Computed values

A (10-10)-oriented surface of La3Sb2S [P-3m1] (15.3 Å film) was studied in PBEsol, where its surface energy equals 1.31 J/m².
Within HSE06, a (110)-oriented surface of Ru2RhNi2Al5 [P4mm] (6.3 Å film) (remark: doubtful: it includes the strain energy of another functional's geometry) is found to have a surface energy of 2.13 J/m².
A (100)-oriented surface of BaLaS2F [P4/nmm] (6.3 Å film) was studied in r2SCAN+SOC, where its surface energy equals 0.82 J/m².
A (11-20)-oriented surface of PdNiF6 [R-3] (7.4 Å film) was studied in PBEsol+U (remark: doubtful: it includes the strain energy of another functional's geometry), where its surface energy equals 0.74 J/m².
A (11-20)-oriented surface of ScCuIn [P63/mmc] (4.5 Å film) was studied in LDA (remark: doubtful: it includes the strain energy of another functional's geometry), where its surface energy equals 1.47 J/m².
Within SevenNet-0 (machine-learned potential), the (11-20) surface of Ta4C2SbAs [P-6m2] (8.3 Å film) is found to have a surface energy of 1.59 J/m².
Within r2SCAN+D4, a (110)-oriented surface of Ag2Cu7 [Immm] (8.4 Å film) is found to have a surface energy of 1.63 J/m².
Within HSE06, a (100)-oriented surface of ScPd6Ga2 [C2/m] (7.6 Å film) (remark: doubtful: it includes the strain energy of another functional's geometry) is found to have a surface energy of 1.44 J/m².
Within optPBE-vdW, the (110) surface of YNiCu [Pmma] (9.4 Å film) (remark: doubtful: it includes the strain energy of another functional's geometry) is found to have a surface energy of 1.36 J/m².
A (110)-oriented surface of Pd3CuIn2 [P4/mmm] (9.2 Å film) was studied in HSE12s (remark: doubtful: it includes the strain energy of another functional's geometry), where its surface energy equals 0.96 J/m².
A (11-20)-oriented surface of Hf2TiSiC4 [P3m1] (8.5 Å film) was studied in r2SCAN+D3(BJ)+SOC (remark: doubtful: it includes the strain energy of another functional's geometry), where its surface energy equals 1.92 J/m².
The (101) surface of Zr4CoGa [P4/mcc] (4.1 Å film) was studied in r2SCAN+SOC (remark: doubtful: it includes the strain energy of another functional's geometry), where its surface energy equals 1.76 J/m².
Within BEEF-vdW, a (110)-oriented surface of TaPt8 [I4/mmm] (5.9 Å film) (remark: doubtful: it includes the strain energy of another functional's geometry) is found to have a surface energy of 1.66 J/m².
Within HSE06, a (100)-oriented surface of Ag8Sb [I4/mmm] (4.3 Å film) (remark: doubtful: it includes the strain energy of another functional's geometry) is found to have a surface energy of 0.87 J/m².
Within LDA, a (001)-oriented surface of Ti3B3N [Cmcm] (7.5 Å film) (remark: doubtful: it includes the strain energy of another functional's geometry) is found to have a surface energy of 3.79 J/m².
Within HSE06, a (11-20)-oriented surface of CaCu2Si [R-3m] (4.1 Å film) (remark: doubtful: it includes the strain energy of another functional's geometry) is found to have a surface energy of 1.03 J/m².